We ran PBE, for the best-conducting or the mean polarisation on AuRbC4 (space group P6/mmm) (wavelength: 1064, thickness: 10) and found that its lowest plasmon energy ħω_p (highest-conductivity or averaged polarization) is 1.44 eV and its ħω at interband Im ε = 1 (best-conducting or mean polarization) is 1.77 eV.
When Cu2BaP2 (space group I4/mmm) is calculated with r2SCAN+rVV10, for the best-conducting or the mean polarisation, the lowest plasmon energy ħω_p (highest-conductivity or averaged polarization) is 1.73 eV.
When Rh2Th3B2N3 (space group I4/mmm) is calculated with r2SCAN, for the best-conducting or the mean polarisation (remark: above a zero of ε1 at 1.36 eV that is too damped to count), the lowest plasmon energy ħω_p (highest-conductivity or averaged polarization) is 15.06 eV.
We ran r2SCAN, for the best-conducting or the mean polarisation on CuNiSrSi (space group R3m) and found that its lowest plasmon energy ħω_p (highest-conductivity or averaged polarization) is 12.70 eV.